r²SCAN with HSE06 band edges gives Fe replacing In in InAl3As4 (indium aluminum arsenide) [P-43m] (alloy with ordered site occupancies, growth conditions best suited to forming the defect, μ_Fe − μ_Fe(elemental) = 0 eV, μ_In − μ_In(elemental) = -0.56 eV) (remark: not checked against measurements) a charge-state 0 formation energy (E_F at the VB maximum) of 0.94 eV, a charge-state -1 formation energy (E_F at the VB maximum) of 2.05 eV, a charge-state -2 formation energy (E_F at the VB maximum) of 4.32 eV and a formation energy with the Fermi level at midgap of 0.94 eV.
optB88-vdW//rev-vdW-DF2 gives the reaction Mo(N(CH3)2)4* → Mo(N(CH3)2)3* + N(CH3)2* on Mo(321) precovered with 5.4 Si per nm² (1.67 nm² cell) (remark: the same calculation in rev-vdW-DF2 missed its lab check on clean surfaces' barriers; the barrier may be too high, as the path starts above the reactants' lowest state; only an estimate, as no saddle converged) an E_TS − E_IS, with the adsorbed reactant as initial state of 0.77 eV and an apparent activation energy relative to the gas-phase reactant of -0.65 eV.